Simulation summary

Co2PdPtNi2 (P3m1)
functional: SevenNet-0 (machine-learned potential)
volume: 13 Å³/atom